Sr3Al2N4 [C2/c] by DFT (r2SCAN) → bulk-to-shear modulus ratio 1.76, longitudinal elastic wave velocity (v_l) 6.27 km s⁻¹, shear sound velocity 3.57 km s⁻¹, Debye-averaged speed of sound 3.96 km s⁻¹, Debye temperature θ_D 476 K, minimum phonon thermal conductivity 1.2 W/mK
NbMnSi [Pnma] by DFT (r2SCAN) (remark: metallic, and in good metals electrons carry most of the heat) → bulk-to-shear modulus ratio 1.51, longitudinal elastic wave velocity (v_l) 7.10 km s⁻¹, shear sound velocity 4.21 km s⁻¹, Debye-averaged speed of sound 4.67 km s⁻¹, Debye temperature θ_D 575 K, minimum phonon thermal conductivity 1.5 W/mK
Y5Sc3Se8 [R-3m, No. 166] by DFT (r2SCAN) (remark: metallic, and in good metals electrons carry most of the heat) → bulk-to-shear modulus ratio 2.25, longitudinal elastic wave velocity (v_l) 4.93 km s⁻¹, shear sound velocity 2.60 km s⁻¹, Debye-averaged speed of sound 2.91 km s⁻¹, Debye temperature θ_D 307 K, minimum phonon thermal conductivity 0.71 W/mK
ScNiPt2 [P4/mmm, No. 123] by DFT (r2SCAN) (remark: metallic, and in good metals electrons carry most of the heat) → bulk-to-shear modulus ratio 2.03, longitudinal elastic wave velocity (v_l) 4.86 km s⁻¹, shear sound velocity 2.65 km s⁻¹, Debye-averaged speed of sound 2.95 km s⁻¹, Debye temperature θ_D 359 K, minimum phonon thermal conductivity 0.94 W/mK
C8H4Br2O2 [C2/c, No. 15] by r2SCAN+rVV10 → bulk-to-shear modulus ratio 2.48, longitudinal elastic wave velocity (v_l) 2.92 km s⁻¹, shear sound velocity 1.49 km s⁻¹, Debye-averaged speed of sound 1.67 km s⁻¹, Debye temperature θ_D 214 K, minimum phonon thermal conductivity 0.60 W/mK
tavorite-type iron fluorosulfate [C2/c, No. 15] by r2SCAN+U → bulk-to-shear modulus ratio 1.44, longitudinal elastic wave velocity (v_l) 6.03 km s⁻¹, shear sound velocity 3.62 km s⁻¹, Debye-averaged speed of sound 4.00 km s⁻¹, Debye temperature θ_D 523 K, minimum phonon thermal conductivity 1.4 W/mK
LaSb3Te6 [P2_1/m, No. 11] by r2SCAN+rVV10 → bulk-to-shear modulus ratio 2.19, longitudinal elastic wave velocity (v_l) 2.75 km s⁻¹, shear sound velocity 1.47 km s⁻¹, Debye-averaged speed of sound 1.64 km s⁻¹, Debye temperature θ_D 150 K, minimum phonon thermal conductivity 0.30 W/mK
LaY2ScBi4 [P2/m, No. 10] by r2SCAN+rVV10 (remark: metallic, and in good metals electrons carry most of the heat) → bulk-to-shear modulus ratio 1.72, longitudinal elastic wave velocity (v_l) 3.63 km s⁻¹, shear sound velocity 2.08 km s⁻¹, Debye-averaged speed of sound 2.31 km s⁻¹, Debye temperature θ_D 218 K, minimum phonon thermal conductivity 0.44 W/mK
ScNi4Al8 [I4/mmm, No. 139] by DFT (r2SCAN) (remark: metallic, and in good metals electrons carry most of the heat) → bulk-to-shear modulus ratio 1.49, longitudinal elastic wave velocity (v_l) 7.57 km s⁻¹, shear sound velocity 4.51 km s⁻¹, Debye-averaged speed of sound 4.99 km s⁻¹, Debye temperature θ_D 620 K, minimum phonon thermal conductivity 1.6 W/mK
CaLa2RuO6 [P21/c] by DFT (r2SCAN) → bulk-to-shear modulus ratio 3.05, longitudinal elastic wave velocity (v_l) 5.84 km s⁻¹, shear sound velocity 2.79 km s⁻¹, Debye-averaged speed of sound 3.14 km s⁻¹, Debye temperature θ_D 391 K, minimum phonon thermal conductivity 1.1 W/mK
manganese ditelluride [Pnnm, No. 58] by DFT (r2SCAN) (remark: metallic, and in good metals electrons carry most of the heat) → bulk-to-shear modulus ratio 1.74, longitudinal elastic wave velocity (v_l) 3.38 km s⁻¹, shear sound velocity 1.93 km s⁻¹, Debye-averaged speed of sound 2.14 km s⁻¹, Debye temperature θ_D 209 K, minimum phonon thermal conductivity 0.43 W/mK
scandium(III) selenide [C2/m, No. 12] by DFT (r2SCAN) → bulk-to-shear modulus ratio 1.43, longitudinal elastic wave velocity (v_l) 4.74 km s⁻¹, shear sound velocity 2.85 km s⁻¹, Debye-averaged speed of sound 3.15 km s⁻¹, Debye temperature θ_D 325 K, minimum phonon thermal conductivity 0.70 W/mK